## α-cristobalite SiO2(101) with 4.9 single silanols per nm², band of the O-H stretch of hydrogen-bonded OH bonded to Si (one mode per cell) at the reacting site after the step O-HfCl3* + H2O → O-HfCl2(OH)* + HCl (earlier: HfCl4 binds at O-H and loses Cl as HCl), 1.6 nm² cell
PBEsol results
remark: not checked against measurements; the product may have lower forms
out-of-plane IR intensity per cell: 330 km/mol

## otherwise H-covered Si(110), band of the Ge-H stretch of GeH bonded to Ge and two Si (one mode per cell) at the reacting site before the step Cl* + H* → HCl(g) (at two bonded surface atoms (Ge-Cl and Ge-H)), 1.3 nm² cell
r2SCAN+rVV10 results
remark: not checked against measurements; this method's intensities are noisy on Si and Ge, and weak ones by twofold or more
out-of-plane IR intensity per cell: 12 km/mol

## β-Si3N4(0001) covered with NH2 (6.0 nm⁻²) and NH (6.0 nm⁻²), band of the antisymmetric C-H stretch of CH3 bonded to Si (2 modes per cell) at the reacting site after the step N-H* + SiMe2(NMe2)2 → N-SiMe(NMe2)2* + CH4, 1.5 nm² supercell
rev-vdW-DF2 results
remark: not checked against measurements; the product may have lower forms
out-of-plane IR intensity per cell: 7.3 km/mol

## AlN(10-10), with one F on each top Al and one H on each top N, band of the antisymmetric Al-N stretch of NH bonded to three Al (mixed with the skeletal bend at NH bonded to three Al; skeletal bend at Al bonded to F and three N; 7 modes per cell), 0.9 nm² supercell
rev-vdW-DF2 results
remark: not checked against measurements
out-of-plane IR intensity per cell: 2.6 km/mol